Compound & Space group & Case & Functional & Remark & Result & observed \\
\hline
the reaction Ru(C6H6)(tmm)* → Ru(tmm)* + C6H6* on Ru(0001) precovered with 7.5 CO per nm² & - & 1.59 nm² cell, tmm: trimethylenemethane & RPBE//rev-vdW-DF2 & the clean surface's value is doubtful; DFT didn't follow the whole path & transition-state destabilisation relative to the clean surface, both energies referenced to the gas (positive = less stable) 0.87 eV & - \\
clean GaN(10$\bar{1}$0) surface & - & C atom (bonded to 3 H and C; one of 3 alike) of intact adsorbed AlEt3, areal coverage of 1.01 per square nanometer & r2SCAN+rVV10 & at best metastable, as a reacted form is lower & length of the shortest carbon–hydrogen bond 1.09 Å; largest bond length d(C–H) 1.10 Å; C–C bond length 1.54 Å; height above the topmost non-hydrogen atom of the adsorbate-free surface 2.3 Å & - \\
gaseous TaCl4(OPh) & - & name: tetrachloro(phenoxo)tantalum & G0W0@ωB97X-D3(BJ)//ωB97X-D3(BJ) & not checked against measurements & binding energy of occupied level 1, counted from the highest, with levels of like energy grouped 9.1 eV; binding energy of occupied level 2, counted from the highest, with levels of like energy grouped 9.7 eV; binding energy of occupied level 3, counted from the highest, with levels of like energy grouped 11.1 eV; binding energy of occupied level 4, counted from the highest, with levels of like energy grouped 11.6 eV; binding energy of occupied level 5, counted from the highest, with levels of like energy grouped 12.0 eV; binding energy of occupied level 6, counted from the highest, with levels of like energy grouped 12.0 eV & - \\
one additional Cl atom incorporated in an amorphous Ta$_4$N matrix & - & in one cell, at the highest saddle of the easiest endless path, with nearby atoms Ta 2.30, Ta 2.30, Ta 2.41, Ta 2.51, Ta 2.79, Ta 2.80 Å away & r2SCAN meta-GGA & a learned potential made the glass; no mode is imaginary here, as the unstable one also moves the host & ω$_{min}$ of the three Cl vibrational modes in the frozen-host approximation 131 cm^-1; Cl vibrational frequency (host atoms fixed, middle of three modes) 275 cm^-1; Cl vib. freq. (highest of 3, fixed host) 476 cm^-1 & - \\
polar Pca2₁ ZrO$_2$ containing Mg on 6.25% of cation sites together with compensating O-site vacancies on 3.12% of O sites & - & Zr$_{30}$Mg$_2$O$_{62}$ SQS (one configuration), (001) film strained biaxially by +2%, collective polarization reversal with role reversal of polar and spacer layers & r2SCAN meta-GGA & not checked against measurements & ferroelectric switching energy barrier 17.1 meV per formula unit; relative energy of the reversed state (initial state = 0, dopants not redistributed) 13.9 meV per formula unit; half the switched polarization along c 33.8 μC/cm² & - \\
W (tungsten) & Im$\bar{3}$m & free-standing 1.12 nm thick (110) film, 5 atomic layers thick, top surface covered by an ordered fluorine overlayer at 7 atoms nm⁻², T = 300 K, current ∥ [1$\bar{1}$$\bar{1}$] & PBEsol + non-self-consistent spin-orbit coupling on rescaled r2SCAN geometries & not checked against measurements & ballistic conductance per unit width 12.6 G₀/nm; ballistic conductance per unit cross-sectional area 0.877 ×10¹⁵ S/m²; ballistic conductance per unit area normalised by its bulk value 1.01; CRTA conductivity divided by the bulk value at identical τ 0.707; G$_{bal}$/G$_{bal}$,clean along the same crystal direction 0.782 & - \\
Mo$_3$Si (trimolybdenum silicide) & Pm$\bar{3}$n & randomly placed interstitial N atoms, defect-to-lattice-site ratio 6.2:100, frozen ions, orientationally averaged & LDA + Kubo-Greenwood on PBEsol geometries & not checked against measurements & ρ$_0$ 70.2 μΩ cm; residual resistivity per unit defect concentration 11 μΩ cm per % of sites & - \\
N diffusion along the coincidence interface of Rh(111) with Al-terminated α-Al$_2$O$_3$(0001) & - & coincidence-site match of 3:1 surface cells, θ = 30°, Al$_2$O$_3$ strain -2.2%, -2.2% & RPBE & the same calculation in r2SCAN missed its lab check; an idealized interface; some host atoms leave their sites in the lowest form; the cell's two interfaces act on each other across the thin layer & energy of N in the interstitial position above its ground-state configuration there 0.00 eV & - \\
ScF$_3$(100) slab at its fivefold-coordinated site & - & top Sc atom (originally bonded to 5 F) carrying 3 acnac (the surface has 3 F fewer; acnac = 4-iminopent-2-en-2-olate), 1.62 nm² surface cell & r2SCAN+rVV10 & a state may be metastable; crowded by its periodic images; includes a rearrangement of the surface & Bader charge on Sc 2.15 e; total Bader charge of the ligands -1.85 e; outward movement of the Sc atom 1.51 Å; length of the shortest bond between Sc and a surface atom 1.99 Å; N$_b$(Sc–surface), remaining 2 & - \\
SiIOC(CH3)(CHC(CH3)(O)) adsorbed on Ni/Si-terminated NiSi(010) (axes b < a < c) & - & - & RPBE//rev-vdW-DF2 & the same calculation in rev-vdW-DF2 missed its lab check & formation energy referenced to gas-phase CH$_4$, H$_2$O, SiH$_4$, HI and H$_2$ 4.01 eV & - \\
Zr(NMe2)4 adsorbed on Ge(100)-(2×1), with one OH and one H on each dimer, and every OH on the same side of the row & - & coverage 0.78 per nm², reacted: ZrC8H25N4 (with H from the surface, on O) & HSE06-D3//r2SCAN+rVV10 & not checked against measurements; other products may be lower & reactive adsorption energy relative to the gas-phase molecule (negative = exothermic) -2.73 eV & - \\
alpha-alumina & - & Zr–C defect pair (Zr$_{Al}$–C$_{Al}$), charge +1, spin 1/2, about C3 symmetry, nucleus: Zr with 6 O at 2.00 to 2.10 Å, part of the defect, 3.07 Å from the atom with the most spin & r2SCAN on HSE06 geometries & this charge is never the stable one; the isotropic part lacks core polarization; in a test radical the isotropic part was over 25% off the all-electron value & axial hyperfine parameter b of ⁹¹Zr (defined by A∥ = a + 2b) -0.38 MHz & - \\
clean GaAs(110) surface & - & I atom (in H2ISi; bonded to Si) of reacted SiH2I2 (split into H2ISi (on As) and I (on Ga)), areal coverage of 0.74 per square nanometer & r2SCAN ΔSCF on r2SCAN+rVV10 geometries & its lab check passed, but had no case like this; other products may be lower & I 3d5/2 binding energy (referenced to the vacuum level of the adsorbate-free surface, calibrated to one measured line) 625.47 eV & - \\
amorphous Ga-Zn oxide (Ga:Zn = 5:1) & - & O atom (bonded to 2 Ga and 1 Zn; 2.52 Å from the defect) at an O vacancy with one H 2.4 Å away (charge -1; as H on metal; the missing O was bonded to 3 Ga; the metals nearest to the vacant site are Ga at 1.5 Å, Ga at 1.7 Å, Ga at 2.1 Å, Ga at 3.1 Å and Zn at 3.4 Å) & r2SCAN meta-GGA & not checked against measurements; a learned potential made the glass; metals trap two of the electrons; without the cell's charged background, about 0.2 eV higher per unit of positive charge; with the core hole its sign may differ & initial-state O 1s core-level binding energy shift relative to the O average in the defect-free film 0.00 eV; O 1s BE shift (initial state only, same atom, defective minus pristine) -0.26 eV & - \\
near-interfacial V_O in model 2 of an amorphous HfO$_2$/SiO$_2$ bilayer, both layers amorphous & - & 5.4 Å into the amorphous HfO2 from interface 1, total charge 0, reaction: among the atoms of the O vacancy + H2, a step that breaks Hf-H, Hf-H, Hf-H and Hf-O and forms Hf-H, Hf-H, Hf-O, Hf-H and Hf-O & HISS & one path at one site in one model; a more direct path may be much lower; not checked against measurements & forward reaction barrier 1.24 eV; energy of the transition state relative to the final state 1.20 eV & - \\
A-lanthanum oxide & - & O–Ge defect pair (O$_{i}$–Ge$_{La}$), charge 0, spin 1/2, about C1 symmetry, nucleus: La with 7 O at 2.36 to 2.72 Å, 2.49 Å from the atom with the most spin & HSE06 hybrid DFT & this charge is never the stable one; the isotropic part lacks core polarization & lanthanum-139 principal hyperfine constant closest to zero 41.7 MHz; intermediate-magnitude principal value of the ¹³⁹La hyperfine tensor 41.7 MHz; lanthanum-139 principal hyperfine constant A$_{zz}$ (largest in magnitude) 125 MHz & - \\
H_i in a-In-Sn-Zn-O (In:Sn:Zn = 3:1:2) & - & 145-atom model no. 3, E$_F$ = E$_{CBM}$, chemical potential from ½H$_2$ & r2SCAN meta-GGA & a learned potential made the glass; not checked against measurements; the trap may ionise in a larger cell & formation energy of a hydroxyl with two nearby trapped electrons at the most stable site in charge state -1 0.59 eV & - \\
gaseous IrO2(OH)2 & - & name: dihydroxodioxoiridium & binary-encounter-Bethe (BEB) theory on G0W0 levels//ωB97X-D3(BJ) & not checked against measurements & total electron-impact ionization cross section at 70 eV 11.9 Å²; total electron-impact ionization cross section at 100 eV 12.2 Å²; total electron-impact ionization cross section at 200 eV 10.5 Å²; total electron-impact ionization cross section at 500 eV 6.60 Å²; total electron-impact ionization cross section at 1000 eV 4.11 Å² & - \\
monoclinic HfO2 & P21/c & Ca on Hf's site next to W on Hf's site, charge -2, spin 1, about C1 symmetry, nucleus: Ca with 7 O at 2.20 to 2.42 Å, part of the defect, 3.29 Å from the atom with the most spin & DD-PBE0 on HSE06 geometries & the isotropic part lacks core polarization & ⁴³Ca Fermi contact coupling -0.78 MHz; anisotropic ⁴³Ca hyperfine constant b (A∥ = a + 2b) -0.16 MHz & - \\
rutile tin dioxide & - & Li interstitial, direction-averaged, q = +1, n$_{def}$ = 1e20 cm⁻³, carrier-phonon scattering not included & PBEsol (partly with r2SCAN force constants) + T-matrix and Boltzmann transport & the same calculation in r2SCAN missed its lab check on dopants that give free carriers; the defect's scattering is probably a little low & lattice thermal conductivity κ$_L$ at 300 K with the defect modeled as a massless force-constant perturbation 32.9 W/m-K & - \\
Rh at the Σ17 (530)[001] symmetric tilt grain boundary in bcc Mo & - & one solute atom per 0.87 nm² & RPBE & the same calculation in r2SCAN missed its lab check & E$_{seg}$,min (from a bulk Mo substitutional site, negative if bound) -1.23 eV & - \\
HfSSe/HfSe$_2$ van der Waals bilayer in AbC BcA stacking, upper HfSSe layer with Se facing HfSe$_2$, S facing vacuum and Hf in between & - & stacking written from the bottom layer up, anion sites capitalized, lattice mismatch fully accommodated by strain & DFT-LDA & not checked against measurements; rough, as the gap is nearly or fully closed & calculated band-gap energy 0.08 eV & - \\
m-ZrO$_2$($\bar{1}$11) surface, modified from bare by replacing O with 2 Cl (5.3 nm⁻²) & - & recoil ejection of ZrCl3 from the surface, 2.031 eV kick of the ZrCl$_3$ group as a whole away from the surface along its normal, attached through 3 Zr-Cl bonds, Zr 1.59 Å below the topmost atom, 1.33 nm² cell at 0 K, one trajectory, fragment = kicked atoms with any co-departing ligands, minus dropped ones & r2SCAN molecular dynamics & may be off, as the trajectory didn't conserve energy well & height gained by the departing fragment at t = 38.04 fs 0.50 Å; height gained by the departing fragment at t = 98.04 fs 1.01 Å; height gained by the departing fragment at t = 257.04 fs 1.50 Å; height gained by the departing fragment at t = 410.03 fs 2.01 Å & - \\
ZrN (zirconium nitride) & Fm$\bar{3}$m & at a fixed hydrostatic pressure of −2 GPa & GGA-PBEsol & - & unit-cell parameter a 4.565 Å & ZrN (fcc, Fm-3m) at ambient pressure: a = 4.577 Å \\
interstitial H in amorphous In-Sn-Zn oxide (In:Sn:Zn = 4:1:1) & - & 150-atom sample no. 2 & r2SCAN + transition-state theory & a learned potential made the glass; the activation energy is too high, to judge by measurements on In-Ga-Zn oxides & lg(D / cm² s⁻¹) at 100 °C for q = +1 -15.7; lg(D / cm² s⁻¹) at 200 °C for q = +1 -12.7; lg(D / cm² s⁻¹) at 300 °C for q = +1 -10.9; lg(D / cm² s⁻¹) at 400 °C for q = +1 -9.6 & - \\
Ge dangling bond backed by Si_2Ge, with added Cl, in the interface region of SiO$_2$ on a strain-relaxed Si$_{0.75}$Ge$_{0.25}$(001) substrate & - & 0.9 Å deep in Si$_{0.75}$Ge$_{0.25}$, measured from interface 1 & HSE06 hybrid DFT & one site in one model; the site was built around H, so may be tight; a lower structure may be missing; not checked against measurements & Cl binding energy at fixed charge state q = 0 (free-atom reference, positive = bound) 3.28 eV; chlorine binding energy referenced to the free atom (Fermi energy at the Si$_{0.75}$Ge$_{0.25}$ valence-band maximum, positive if favourable) 3.28 eV; energy cost of removing the bound Cl as a free atom with E$_F$ at mid-gap of Si$_{0.75}$Ge$_{0.25}$ 3.26 eV; Cl removal energy referenced to the free atom at E$_F$ = E$_v$ + E$_g$ of Si$_{0.75}$Ge$_{0.25}$ (positive if bound) 2.75 eV & - \\
wurtzite zinc oxide & P6$_3$mc & vacancy–Ag defect pair (V$_{Zn}$–Ag$_{Zn}$), lowest-energy configuration for each charge state & DD-r2SCAN & not checked against measurements & lowest principal elastic dipole moment at charge -1 and E$_F$ = E$_v$ (positive sign: defect expands the lattice) -5.3 eV; second-largest principal value of the elastic dipole tensor P$_{ij}$ at q = -1 with the Fermi level at the valence band edge (positive sign for expansion) 3.3 eV; most positive principal value of the elastic dipole tensor for charge state -1, Fermi level pinned at the VBM (positive for an expansive defect) 5.5 eV & - \\
amorphous multicomponent oxide with In, Ga and Zn cations in a mole ratio of 4:1:1 & - & In atom (bonded to 6 O; 2.98 Å from the defect) at interstitial H (charge +1; as a hydroxyl; nearest metals In at 2.5 Å, In at 2.5 Å, In at 2.8 Å, In at 3.0 Å and In at 3.3 Å) & r2SCAN meta-GGA & such values missed their lab check, which had only other elements; a learned potential made the glass & ¹¹⁵In nuclear quadrupole coupling constant (C_Q) 127 MHz; EFG asymmetry parameter η 0.48 & - \\
alpha-quartz silica & P3$_2$21 & P–C defect pair (P$_{Si}$–C$_{O}$), M$_{tot}$ = 0 μ_B at q = +3, M$_{tot}$ = 1 μ_B at q = +2 & r2SCAN meta-GGA & one charge is never the lowest (negative U); the pair isn't bound at some charges; an unsure charge correction; one vibration describes it poorly; such barriers missed their lab check, and real ones can be far lower & height of the crossing point above the initial-state minimum in the configuration coordinate diagram, hole capture at q = +2 0.44 eV; Marcus hole-capture barrier, q = +2 0.34 eV & - \\
polar orthorhombic (Pca21) ZrO2 with Sn on 6.25% of the cation sites & - & (111) film at +2% biaxial strain, one quasi-random Zr30Sn2O64 cell & r2SCAN+rVV10 & - & effective coordination number of Sn 5.9; average length of bonds to Sn 2.090 Å; effective coordination number of Zr 6.5; average length of bonds to Zr 2.149 Å; effective coordination number of O 3.3; average length of bonds to O 2.146 Å & - \\
vapor-phase ligand metathesis of HfH$_2$Cl$_2$ with SiH$_4$ giving HfH$_3$Cl and SiH$_3$Cl & - & - & r2SCAN-D4//ωB97X-D3(BJ) & not checked against measurements & reaction enthalpy ΔH$_r$ (298 K) 137.9 kJ mol⁻¹ & - \\
pre-reaction complex of the gas-phase protolysis WO$_2$Cl$_2$ + CH$_3$SH → WO$_2$(CH$_3$S)Cl + HCl & - & 2S+1 = 1 & ωB97M-V//ωB97X-D3(BJ) & not checked against measurements & H$_{rel}$ (298 K, separated reactants as zero) -41.4 kJ mol⁻¹ & - \\